compound  symmetry  system  theory  electron-phonon coupling strength from r²SCAN with any correction for spin-orbit interaction
KBaCu  P-3m1  spin-orbit: if heavy  linear response in r2SCAN  0.21
TiVTc$_4$  P4/mmm  spin-orbit: if heavy  linear response in r2SCAN  0.51
Sc$_6$Zr$_2$C$_6$NH  Fm$\bar{3}$m  spin-orbit: if heavy  linear response in r2SCAN  0.53
MgNi4H4  I4/m  spin-orbit: if heavy  linear response in r2SCAN  0.30
Zr$_3$Zn  P4/mmm  spin-orbit: if heavy  linear response in r2SCAN  0.75
Sc8O5N  P4/mmm  spin-orbit: if heavy  linear response in r2SCAN  0.71